formula & system & functional & remark & result \\
\hline
Si on Hf's site near the interface of HfO2/SiO2 on Si(001) & 0.2 Å into the amorphous SiO2 from interface 3, the second interface of SiO2 with HfO2, at a site bonded to 6 O, Fermi level at the VBM of Si, against Si and hcp Hf & HISS & one site in one model; a hybrid's energy for a metal is a doubtful reference; not checked against measurements & ΔH$_{f}$ (q = 0) 3.58 eV \\
cyclo[CH$_{2}$CH$_{2}$CHCHCH] adsorbed on the mixed Al/Cu termination of η2-CuAl(001), axes labelled b < c < a & - & optB88-vdW//rev-vdW-DF2 & the same calculation in rev-vdW-DF2 missed its lab check & formation energy ΔE$_{f}$ with respect to gaseous CH$_{4}$ and H$_{2}$ 3.83 eV \\
O interstitial in amorphous In-Ga-Zn-O (In:Ga:Zn = 4:1:1) & where, in charge state 0, a peroxide bond joins an O bound to Zn (2.01 Å) and In (2.21, 2.65 Å) with an O bound to In (2.20, 2.26 Å), E$_{F}$ at the conduction band bottom, referenced to half the energy of O$_{2}$ & DD-PBE0 & a learned potential made the glass; not checked against measurements, and a related check on crystals missed; one site in one model & charged-state formation energy (q = -2) -1.29 eV \\
an O vacancy in amorphous SnO2 & mean over 3 sites with 2 Sn around the O site, Fermi level at the conduction band minimum, against ½O2 & HSE & a learned potential made the glass; not checked against measurements; some of its traps are shallow in r2SCAN, and may ionise in a larger cell; at some sites another trap is over 1 eV lower & charged-state formation energy (q = 0) 2.07 eV \\
H* on Ir(211) precovered with 1.6 hfac/nm² & 1.82 nm² cell, hfac: hexafluoroacetylacetonate & r2SCAN+rVV10//rev-vdW-DF2 & the same calculation in rev-vdW-DF2 missed its lab check on clean surfaces & formation energy relative to H$_{2}$(g) -0.87 eV \\
oxygen vacancy (V_O) in the vicinity of the Al$_{2}$SiO$_{5}$/GaN(0001) interface & 2.5 Å into the amorphous Al2SiO5 from interface 2, the N face, (000-1), of GaN against Al2SiO5, at a site bonded to 1 Al + 1 Si, Fermi level at the VBM of GaN, against O2 molecules & HISS & one site in one model; a nearby site is lower; a lower state of another sort isn't counted; not converged with the cell's size; a lower structure may be missing; not checked against measurements & ΔH$_{f}$ (q = +2) 0.34 eV \\
substitutional Si on an Al site near the amorphous Al$_{2}$O$_{3}$/amorphous InGa$_{3}$Zn$_{2}$O$_{8}$ interface & 1.2 Å into the amorphous Al2O3 from interface 2, at a site bonded to 4 O, Fermi level at the VBM of amorphous InGa3Zn2O8, against Si and fcc Al & r²SCAN & one site in one model; not checked against measurements & ΔH$_{f}$ (q = +1) -1.76 eV \\
COOH adsorbed on Mo(110) precovered with 1.1 PhMe per nm² & 1.75 nm² cell & RPBE//rev-vdW-DF2 & the same calculation in rev-vdW-DF2 missed its lab check on clean surfaces & formation energy w.r.t. H$_{2}$O(g) + CH$_{4}$(g) + H$_{2}$(g) 1.57 eV \\
O vacancy near the interface of Al$_{2}$O$_{3}$/SiO$_{2}$ on the (001) surface of Si & 1.4 Å into the amorphous SiO2 from interface 4, the lower (001) face of Si against SiO2, at a site bonded to 2 Si, Fermi level at the VBM of Si, against O2 molecules & HISS & one site in one model; includes a wider rearrangement of the stack; not checked against measurements & ΔH$_{f}$ (q = +2) 6.18 eV \\
self-trapped holes (a peroxide at charge +2) in amorphous InGaZnO4 of low density (5.53 g/cm³) & on atoms within a few Å of an O site at the valence band maximum, originally bonded to Ga at 1.95 Å, Zn at 1.97 Å, Zn at 2.04 Å and Zn at 2.08 Å, Fermi level at the CBM, relative to the perfect film & HSE06 (relaxed in HSE06) & a learned potential made the glass; not checked against measurements, and a related check on crystals missed; one site in one model; includes a lasting rearrangement of the glass; a lower form of another sort isn't counted & charged-state formation energy (q = +1) 2.17 eV \\
AlH(CH$_{3}$) on Al/Ni-terminated NiAl(110) in the presence of preadsorbed CH$_{3}$ (5.3 × 10¹⁴ cm⁻²) & supercell area of 0.94 nm² & r2SCAN+rVV10//rev-vdW-DF2 & the same calculation in rev-vdW-DF2 missed its lab check on clean surfaces & formation energy referenced to solid aluminum and CH$_{4}$ gas -0.71 eV; shift in adsorption energy vs. the clean surface (positive if weaker) -0.04 eV \\
cyclo[CCCH$_{2}$CHCHCHCHCH$_{2}$]* on Al/Cu-terminated θ CuAl$_{2}$ (101) & - & rev-vdW-DF2 & this method missed its lab check & formation energy ΔE$_{f}$ with respect to gaseous CH$_{4}$ and H$_{2}$ 9.20 eV \\
silicon vacancy (V_Si) in the vicinity of the Si(001)-HfO$_{2}$ interface & 8.5 Å into the Si from interface 2, the lower (001) face of Si against HfO2, at a site bonded to 4 Si, Fermi level at the VBM of Si, against Si & HISS & one site in one model; a nearby site is lower; a lower state of another sort isn't counted; not checked against measurements & ΔH$_{f}$ (q = +2) 4.19 eV; ΔH$_{f}$ (q = +1) 4.11 eV; ΔH$_{f}$ (q = -2) 7.01 eV \\
CH$_{3}$CH$_{2}$CH$_{2}$CH* on tetragonal MoSi$_{2}$(110) (Mo/Si termination) & - & optB88-vdW//rev-vdW-DF2 & the same calculation in rev-vdW-DF2 missed its lab check & formation energy ΔE$_{f}$ with respect to gaseous CH$_{4}$ and H$_{2}$ 2.14 eV \\
substitutional Hf on an Al site near the amorphous HfO$_{2}$/amorphous Al$_{2}$O$_{3}$ interface & 5.1 Å into the amorphous Al2O3 from interface 1, at a site bonded to 5 O, Fermi level at the VBM of amorphous HfO2, against hcp Hf and fcc Al & HSE & one site in one model; a hybrid's energy for a metal is a doubtful reference; not checked against measurements & ΔH$_{f}$ (q = +1) -4.57 eV \\
O vacancy near the interface of SiO2 on Si3N4 (model 2) & at a depth of 3.2 Å in amorphous SiO$_{2}$ from interface 1, 2-fold coordinated by Si, E$_{F}$ = E$_{VBM}$ of a-Si$_{3}$N$_{4}$, relative to molecular O$_{2}$ & HISS & one site in one model; not checked against measurements & ΔH$_{f}$ (q = +2) 5.01 eV; ΔH$_{f}$ (q = +1) 6.34 eV; ΔH$_{f}$ (q = 0) 6.17 eV; ΔH$_{f}$ (q = -1) 10.83 eV \\
H interstitial at SiO$_{2}$/polar Al$_{0.25}$Ga$_{0.75}$N interfaces & 4.8 Å into the Al0.25Ga0.75N from interface 2, the N face, (000-1), of Al0.25Ga0.75N against SiO2, bonded to 1 N at charge +1, bonded to 3 Al at charge -1, Fermi level at the VBM of Al0.25Ga0.75N, against H2 molecules & HSE & one site in one model; not checked against measurements & ΔH$_{f}$ (q = +1) -0.91 eV; ΔH$_{f}$ (q = 0) 2.87 eV; ΔH$_{f}$ (q = -1) 4.57 eV \\
Cu at an interstitial site near the interface between (001)-oriented silicon and its SiO$_{2}$ overlayer in model 2 & 2.7 Å into the Si from interface 1, bonded to 1 O + 6 Si at charge +1, bonded to 1 O + 1 Si at charge -1, Fermi level at the VBM of Si, against fcc Cu & r²SCAN & one site in one model; not checked against measurements & ΔH$_{f}$ (q = +1) 1.04 eV; ΔH$_{f}$ (q = 0) 1.95 eV \\
CCHCHC adsorbed on Rh(100) & - & r2SCAN+rVV10//rev-vdW-DF2 & the same calculation in rev-vdW-DF2 missed its lab check & formation energy ΔE$_{f}$ with respect to gaseous CH$_{4}$ and H$_{2}$ 3.82 eV \\
an As vacancy near the interface of Al2O3 on In-terminated InAs(001) & 5.1 Å into the InAs from interface 1, the upper cation-terminated (001) face of InAs against Al2O3, at a site bonded to 4 In, Fermi level at the VBM of InAs, against grey As & r²SCAN & one site in one model; the defect moves or rebonds away from this site; not checked against measurements & ΔH$_{f}$ (q = -3) 4.95 eV \\
cyclo[CH2CH2CH2CHCHCH] adsorbed on Si/Ti-terminated Ti5Si3(0001) & - & RPBE//rev-vdW-DF2 & the same calculation in rev-vdW-DF2 missed its lab check; the program warned about an electronic state & formation energy ΔE$_{f}$ with respect to gaseous CH$_{4}$ and H$_{2}$ 5.94 eV \\
V_Al near the Al$_{0.25}$Ga$_{0.75}$N/GaN(0001) interface, with the Al$_{0.25}$Ga$_{0.75}$N pseudomorphic & 4.2 Å into the Al0.25Ga0.75N from interface 1, the Ga face, (0001), of GaN against Al0.25Ga0.75N, at a site bonded to 4 N, Fermi level at the VBM of GaN, against fcc Al & HSE & one site in one model; a hybrid's energy for a metal is a doubtful reference; not checked against measurements & ΔH$_{f}$ (q = 0) 9.71 eV; ΔH$_{f}$ (q = -1) 11.15 eV; ΔH$_{f}$ (q = -2) 12.97 eV; ΔH$_{f}$ (q = -3) 15.09 eV \\
CHC adsorbed on (110)-oriented, Al/Rh-terminated RhAl after predeposition of 15.8 Al atoms per nm² & supercell area of 1.01 nm² & r2SCAN+rVV10//rev-vdW-DF2 & the same calculation in rev-vdW-DF2 missed its lab check on clean surfaces; the surface itself rearranges; an adsorbed state may be short-lived & formation energy ΔE$_{f}$ with respect to gaseous CH$_{4}$ and H$_{2}$ 4.04 eV; shift in adsorption energy vs. the clean surface (positive if weaker) 0.74 eV \\
an N vacancy near the interface of Si3N4 on Si(111) & 2.4 Å into the amorphous Si3N4 from interface 1, at a site bonded to 3 Si, Fermi level at the VBM of Si, against N2 molecules & HISS & one site in one model; not checked against measurements & ΔH$_{f}$ (q = +1) 1.74 eV; ΔH$_{f}$ (q = 0) 4.63 eV \\